Calculated properties

N12-SX gives Zn on the Li site (Zn_Li) in zinc-blende lithium chloride (1 in every 27 substituted) a calculated widest band gap in the vicinity of the Fermi level of 4.439 eV, a calculated energy gap between occupied and unoccupied states of 1.145 eV, a net spin magnetization integrated over the cell of 1 μB and a largest on-site spin moment of 0.379 μB. When undoped LiCl (NaCl structure, Fm-3m) is measured, the band gap is 9.3 eV.
HSE06 gives S on the O site (S_O) (site 3 of 4) in beta-gadolinium molybdate (P-421m, No. 113) (1 in every 24 substituted) a calculated widest band gap in the vicinity of the Fermi level of 3.813 eV, a calculated energy gap between occupied and unoccupied states of 3.813 eV, a net spin magnetization integrated over the cell of 28 μB and a largest on-site spin moment of 6.928 μB.
HSE06 gives a neutral O monovacancy (V_O) (site 7 of 8) in monoclinic TiGeO4 (Cm, No. 8) (36-atom host supercell) a calculated widest band gap in the vicinity of the Fermi level of 2.941 eV and a calculated energy gap between occupied and unoccupied states of 2.941 eV.
BLYP predicts that a neutral Sb-on-Y antisite in K2YSbTe4 (P2/m) (32-atom cell) has a calculated widest band gap in the vicinity of the Fermi level of 1.314 eV and a calculated energy gap between occupied and unoccupied states of 1.314 eV.
rev-vdW-DF2 predicts that monoclinic Cs2AgCl7 (C2/m, No. 12) has a calculated widest band gap in the vicinity of the Fermi level of 1.053 eV and a calculated energy gap between occupied and unoccupied states of 0.905 eV.
HSE06 gives neutral interstitial Li (Li_i) in monoclinic Pb4Cd3SnSe8 (Pm, No. 6) (32-atom host supercell) a calculated widest band gap in the vicinity of the Fermi level of 0.703 eV and a calculated energy gap between occupied and unoccupied states of 0.000 eV.
PBEsol gives As on the Se site (As_Se) in tetragonal Zn3SSe2 (I-4m2, No. 119) (1 in every 10 substituted) (remark: doubtful: the moment doesn't fit the electron count, so bands are partly filled on this k-mesh) a calculated widest band gap in the vicinity of the Fermi level of 1.272 eV and a calculated energy gap between occupied and unoccupied states of 0.000 eV.
HSE06 predicts that a neutral Se monovacancy (V_Se) (next to 1 Sc and 3 Zn) in monoclinic ScInZnSe3 (P21/m, No. 11) (24-atom host supercell) has a calculated widest band gap in the vicinity of the Fermi level of 1.829 eV and a calculated energy gap between occupied and unoccupied states of 1.829 eV.
LDA gives Zn on the Al site (Zn_Al) (next to 3 As and 1 P) in orthorhombic Al6PAs5 (C222, No. 21) (1 in every 12 substituted) a calculated widest band gap in the vicinity of the Fermi level of 1.181 eV and a calculated energy gap between occupied and unoccupied states of 0.000 eV.
r2SCAN predicts that Ga on the Cd site (Ga_Cd) (site 4 of 4) in monoclinic Cd4Hg3S6Se (Cm, No. 8) (12.5% Ga substitution) has a calculated widest band gap in the vicinity of the Fermi level of 0.422 eV and a calculated energy gap between occupied and unoccupied states of 0.000 eV.
HSE06 predicts that Rh substituting for Si (site 2 of 2) in 4H-SiC (P63mc) (1 in 16) (remark: doubtful) has a calculated widest band gap in the vicinity of the Fermi level of 1.050 eV, a net spin magnetization integrated over the cell of 0.500 μB and a largest on-site spin moment of 0.241 μB. Experiment gives undoped SiC (4H, P63mc) a band gap of 3.26 eV (indirect).
DD-RSH-CAM gives Ga8TeSe4S3 (P3m1) a calculated widest band gap in the vicinity of the Fermi level of 1.396 eV and a calculated energy gap between occupied and unoccupied states of 1.396 eV.
r2SCAN predicts that P on the Te site (P_Te) (next to 5 La and 1 Te) in monoclinic La3NTe3 (C2/m, No. 12) (8.33% P substitution) has a calculated widest band gap in the vicinity of the Fermi level of 0.747 eV and a calculated energy gap between occupied and unoccupied states of 0.747 eV.
revM11 gives Sb substituting for Te in CdGa2Se2Te2 (C2) (1 in 10) a calculated widest band gap in the vicinity of the Fermi level of 5.557 eV, a calculated energy gap between occupied and unoccupied states of 5.557 eV and a net spin magnetization integrated over the cell of 1 μB.
vdW-DF-C09 gives Mo substituting for Ta (site 1 of 2) in YLuTa2O8 (C2) (1 in 4) a calculated widest band gap in the vicinity of the Fermi level of 2.452 eV and a calculated energy gap between occupied and unoccupied states of 0.209 eV.
HSE06+D3(BJ) gives a neutral Zn monovacancy (V_Zn) (site 1 of 2) in monoclinic CdSnZn2O4 (Pm, No. 6) (32-atom host supercell) (remark: doubtful: a label or description may not fit the structure that was computed) a calculated widest band gap in the vicinity of the Fermi level of 1.026 eV and a calculated energy gap between occupied and unoccupied states of 1.026 eV.